First-principles data

Within rev-vdW-DF2, SrAg2GeSi [I4mm, No. 107] is found to have a DOS near EF (about ±0.2 eV) of 0.293 states/eV per atom.
Within hybrid DFT (HSE06), a (0 0 1) slab of Ag2Te3 [Immm, No. 71] (5.0 Å slab) is found to have a DOS near EF (about ±0.2 eV) of 0.605 states/eV per atom.
Within DFT (r2SCAN), a (1 1 1) slab of L12 YPd3 (9.4 Å slab) is found to have a DOS near EF (about ±0.2 eV) of 0.387 states/eV per atom.
A thin film exposing the (110) face of Y3Pt2Ni (film thickness ~12 Å, {110}-oriented with respect to the parent cubic axes) was studied in SG4, where its DOS near EF (about ±0.2 eV) equals 0.645 states/eV per atom.
Pt5Sn [C2/m, No. 12] was studied in DFT (r2SCAN), where its DOS near EF (about ±0.2 eV) equals 0.768 states/eV per atom.
MgLaY [I4mm, No. 107] was studied in DFT (PBEsol), where its DOS near EF (about ±0.2 eV) equals 1.241 states/eV per atom, its average electron speed at the Fermi level equals 2.435 10⁵ m/s, its modulus of rigidity (Hill average) equals 19.07 GPa, its Hill-averaged Young's modulus equals 48.93 GPa, its elastic constant C11 equals 57.90 GPa and its elastic constant C12 equals 20.74 GPa.
Within r²SCAN+SOC, a (1 1 0) slab of BaPdSn [P213, No. 198] (10.0 Å slab) is found to have a DOS near EF (about ±0.2 eV) of 0.436 states/eV per atom.
Within DFT (PBEsol), a thin film exposing the (10-10) face of Ni6Zn2Ge (film thickness ~12 Å, plane indexed on the ordered lattice, Pd replacing the outermost Ni atoms) is found to have a DOS near EF (about ±0.2 eV) of 0.718 states/eV per atom.
Cu2PS4 [I-42m, No. 121] was studied in PBEsol+D3(BJ), where its DOS near EF (about ±0.2 eV) equals 0.935 states/eV per atom.
A thin film exposing the (010) face of Fe2C (roughly 10 Å in thickness, outermost Fe sites occupied by Ni) was studied in DFT (PBEsol), where its DOS near EF (about ±0.2 eV) equals 0.887 states/eV per atom, its spin polarisation of the electronic states near the Fermi level equals -30.22 % and its max. atomic spin moment ms equals 2.048 Bohr magnetons.
A (1 0 0) slab of Sr2Pd [I4/mcm, No. 140] (3.7 Å slab) was studied in SCAN+rVV10, where its DOS near EF (about ±0.2 eV) equals 0.537 states/eV per atom.
A thin film exposing the (0001) face of BaPb3 (roughly 14 Å in thickness, outermost Pb sites occupied by Sn) was studied in DFT (PBEsol) (remark: doubtful), where its DOS near EF (about ±0.2 eV) equals 0.534 states/eV per atom.
Within DFT (PBEsol), the (100) surface of CoGaGe [P4/nmm] (5.9 Å film) is found to have a DOS near EF (about ±0.2 eV) of 0.827 states/eV per atom and a max. atomic spin moment ms of 0.221 Bohr magnetons.
Within hybrid DFT (HSE06), AuIn2 [Fm-3m] is found to have a DOS near EF (about ±0.2 eV) of 0.307 states/eV per atom and an average electron speed at the Fermi level of 13.21 10⁵ m/s.
The (10-10) surface of Sc2SbS [R-3m] (9.9 Å film) was studied in r²SCAN+rVV10+SOC, where its DOS near EF (about ±0.2 eV) equals 0.569 states/eV per atom.
Within SG4, a (1 0 0) slab of YRh3P [I4mm, No. 107] (3.9 Å slab) is found to have a DOS near EF (about ±0.2 eV) of 0.570 states/eV per atom.
Within r²SCAN+SOC, a (1 1 0) slab of MgPtAgGa [F-43m, No. 216] (6.7 Å slab) (remark: doubtful) is found to have a DOS near EF (about ±0.2 eV) of 0.333 states/eV per atom.
Within DFT (PBEsol), the (100) surface of PtCu2Al [I-4m2] (5.6 Å film) (remark: doubtful) is found to have a DOS near EF (about ±0.2 eV) of 0.320 states/eV per atom.
Within DFT (PBEsol), the (001) surface of Pt3Sn4 [C2/m] (16.2 Å film) is found to have a DOS near EF (about ±0.2 eV) of 0.442 states/eV per atom.
Within DFT (LDA), a sheet of Ti2CF2 [P-3m1] (2 layers) is found to have a DOS near EF (about ±0.2 eV) of 0.364 states/eV per atom.
Within DFT (PBEsol), Sc4PdNi3 [R-3m, No. 166] is found to have a DOS near EF (about ±0.2 eV) of 0.679 states/eV per atom, a modulus of rigidity (Hill average) of 46.53 GPa, a Hill-averaged Young's modulus of 123.7 GPa, an elastic constant C11 of 184.5 GPa, an elastic constant C12 of 90.93 GPa and an elastic constant C13 of 86.98 GPa.
A (11-20) slab of Co2Pd3Ni2 [R3m, No. 160] (5.2 Å slab) was studied in DFT (r2SCAN), where its DOS near EF (about ±0.2 eV) equals 0.776 states/eV per atom, its spin polarisation of the electronic states near the Fermi level equals -58.27 % and its max. atomic spin moment ms equals 2.256 Bohr magnetons.
Within r²SCAN+D3(BJ)-ATM+SOC, a (1 1 0) slab of HfPdAgAl [F-43m, No. 216] (9.1 Å slab) is found to have a DOS near EF (about ±0.2 eV) of 0.526 states/eV per atom.
Within DFT (LDA), a (1 0 1) slab of La4Sc [I4/mmm, No. 139] (7.2 Å slab) is found to have a DOS near EF (about ±0.2 eV) of 1.729 states/eV per atom.